Simulation summary

At the r2SCAN meta-GGA level, triclinic ordered Al₀.₇₅Ga₀.₂₅O (space group P1) (-1.2% uniaxial strain along [001]) shows a lattice constant a of 5.018 Å, a lattice constant b of 5.019 Å, a lattice constant c of 5.582 Å, a density of 3.026 g/cm³, a mean distance to the nearest neighbour of 1.802 Å and a shortest distance from Ga to its first shell of neighbours of 1.929 Å.
At the DFT (PBEsol) level, Li2In2S3Se (space group C2) shows a hole mass (harmonic mean over directions) of 0.547 m_e, a shear modulus (Hill average) of 15.50 GPa, a Young's modulus (Hill average) of 40.90 GPa, a Poisson's ratio (Hill average) of 0.320 and a longitudinal speed of sound in a polycrystal of 3.951 km/s.
At the DFT (PBEsol) level, BaAl2PbO6 (space group R-3) shows a static permittivity of 11.
At the HSE03 level, Cs2ZnCl3F2 (space group Amm2) shows a volume of 28 Å³/atom.
According to r2SCAN meta-GGA, hexagonal Ag1 Cu1 (space group P6/mmm) (on the lattice of CuIn) (remark: without LO-TO splitting) has a top optical phonon of 187 cm-1.
At the r2SCAN meta-GGA level, orthorhombic Ga1 O4 V1 (space group Cmcm) shows a hole mass (harmonic mean over directions) of 1.791 m_e and a highest zone-centre vibration of the computed cell of 963.0 cm⁻¹.
At the HSE06 hybrid DFT level, β-Y₂Si₂O₇ (space group C2/m) (+1% biaxial strain in the (001) plane) shows a computed band gap of 6.5 eV.
At the r2SCAN+rVV10 level, tetragonal Pb7 Pd5 (space group I4mm) shows a density of states within about 0.4 eV of the Fermi level of 0.433 states/eV per atom.